{"formula": "double perovskite TaLa2NaO6", "xc": "HSE06", "computed band-gap energy [eV]": 5.71}